Simulation summary

formula	symmetry	system	method	remark	result
hcp iridium	P6_3/mmc, #194	+2% (0001) biaxial strain	DFT (PBEsol)	doubtful	average Fermi velocity 4.802 10⁵ m/s; elastic strain energy 22.77 meV per atom
LaY	P3m1	+2.25% shear strain between [1-100] and [11-20]	MS2	doubtful	average Fermi velocity 2.240 10⁵ m/s
hafnium nitride (HfN)	P6_3/mmc, #194	under uniaxial strain of +0.8% in the [0001] direction	DFT (PBEsol)	doubtful	average Fermi velocity 6.457 10⁵ m/s
Fe2CoNi	P4/mmm, #123	-	DFT (PBE)	doubtful	average Fermi velocity 2.315 10⁵ m/s